We ran WC on h-magnesium oxide (space group P6_3/mmc, no. 194) and found that its formation energy from the elements is -2.78 eV/atom. In the lab, MgO (Fm-3m) shows a formation enthalpy of -603 kJ/mol (from combustion enthalpy of the element).
We ran SevenNet-l3i5 (machine-learned potential) on Ni2MgSn (space group Fm-3m) and found that its B_0 is 116 GPa.
When HfTi2VO8 (space group P-4m2) is calculated with WC (remark: doubtful: it includes the strain energy of another functional's geometry), the formation energy from the elements is -2.98 eV/atom.
When K2CuBiBr6 (space group Fm-3m) (at 4 GPa) is calculated with GLLB-SC, the calculated direct gap E_g,dir is 2.851 eV.
We ran PBE+U on Mg3Sc (space group Pm-3m, no. 221) and found that its density of states within about 0.2 eV of the Fermi energy is 0.919 states/eV per atom, its Fermi-surface average of v_F is 4.325 10⁵ m/s, its G_H is 16.70 GPa, its Young's modulus (Voigt–Reuss–Hill average) is 44.34 GPa, its elastic tensor component C11 is 46.75 GPa and its elastic tensor component C12 is 40.89 GPa.
When TiNbMo2N4 (space group Cm) is calculated with DFT (LDA) (remark: doubtful: it includes the strain energy of another functional's geometry), the formation energy from the elements is -1.20 eV/atom.
We ran SevenNet-l3i5 (machine-learned potential) on Ni2Cu2Al (space group I4/mmm, no. 139) (remark: doubtful: it relaxed to a cell whose proportions differ from the given one's by over 8%) and found that its B_0 is 153 GPa.
We ran DFT-PBE on BaSr3Pb4 (space group Cm) (+1% biaxial strain in the (001) plane) and found that its density of states within about 0.2 eV of the Fermi energy is 0.459 states/eV per atom, its energy difference ΔE with respect to the unstrained lattice is 1.343 meV atom⁻¹ and its avg. in-plane stress (+ = tension) is 0.585 GPa.
When Zr2TiPdSi4 (space group Pm, no. 6) (-1.2% biaxial strain in the (010) plane) is calculated with DFT (r2SCAN), the longest Zr bond length in the first coordination shell is 2.910 Å and the relative change in the (010) interplanar spacing is 0.944 %.
When TiGeSiO6 (space group P2) (-3% uniaxial strain along [010]) is calculated with DFT-PBEsol, the energy difference ΔE with respect to the unstrained lattice is 2.798 meV atom⁻¹ and the σ (uniaxial, tension positive) is -1.678 GPa.
When WMoN2I2 (space group P-6m2, no. 187) (at 5 GPa) is calculated with DFT-PBE, the density of states within about 0.2 eV of the Fermi energy is 0.382 states/eV per atom.
We ran DFT-PBEsol on Cd4As2S (space group P3m1, no. 156) (-3% biaxial strain in the (0001) plane, other dimensions held) and found that its density of states within about 0.2 eV of the Fermi energy is 0.126 states/eV per atom, its energy difference ΔE with respect to the unstrained lattice is 20.33 meV atom⁻¹ and its avg. in-plane stress (+ = tension) is -3.647 GPa.
When Sc2In2AlN5 (space group C2/m, no. 12) (+0.75% uniaxial strain along [010]) is calculated with DFT-PBEsol, the effective mass of electrons is 0.52 m_0.
When Al3P2As (space group P3m1, no. 156) (+3.38% shear strain between [11-20] and [1-100]) is calculated with PET-OMat-S (machine-learned potential), the energy difference ΔE with respect to the unstrained lattice is 3.819 meV atom⁻¹ and the shear stress component is 1.633 GPa.
We ran DFT (LDA) on VPt2Si3 (space group Pmc2_1, no. 26) and found that its density of states within about 0.4 eV of the Fermi energy is 0.322 states/eV per atom.
We ran GW (G0W0@PBE) on SrCaO2 (space group P-6m2, no. 187) (+2% uniaxial strain along [1-100]) and found that its calculated E_g is 4.70 eV.
When Pb2HfTiO6 (space group P4/mmm, no. 123) (at 6 GPa) is calculated with hybrid DFT (HSE06), the calculated E_g is 2.81 eV.
When CoNi2WO6 (space group R3, no. 146) (at 8 GPa) is calculated with DFT-PBE, the net magnetization is 0.30 μ_B/atom.
When Mg2SSe (space group P4/mmm, no. 123) (+1.5% uniaxial strain along [110], other dimensions held) is calculated with WC, the hole eff. mass (directional harmonic avg.) is 0.399 m_0.
We ran rev-vdW-DF2 on BiRu2AsO6 (space group R3, no. 146) (at 6 GPa) and found that its atomic volume is 11.5 Å^3/atom.
When InGa2AlP4 (space group Amm2, no. 38) (-3% biaxial strain in the (100) plane, other dimensions held) is calculated with MACE-MPA-0 (machine-learned potential), the energy difference ΔE with respect to the unstrained lattice is 24.95 meV atom⁻¹ and the avg. in-plane stress (+ = tension) is -6.241 GPa.
We ran DFT-PBEsol on TiPtAl2 (space group Pmc21) and found that its a-axis lattice constant is 4.483 Å, its cell length b is 5.501 Å, its lattice parameter c is 4.891 Å, its ρ is 8.176 g/cm3 and its average distance from each atom to its closest neighbor is 2.662 Å.
When PtPdSi2 (space group Pmn21) (-3% uniaxial strain along [100]) is calculated with DFT (r2SCAN), the density of states within about 0.2 eV of the Fermi energy is 0.225 states/eV per atom.
When YNbFe4 (space group F-43m, no. 216) is calculated with PET-OMat-S (machine-learned potential), the G_H is 48.98 GPa, the Young's modulus (Voigt–Reuss–Hill average) is 128.9 GPa, the elastic tensor component C11 is 173.6 GPa, the elastic tensor component C12 is 88.32 GPa, the elastic tensor component C44 is 53.73 GPa and the Poisson's ratio (Voigt–Reuss–Hill average) is 0.316.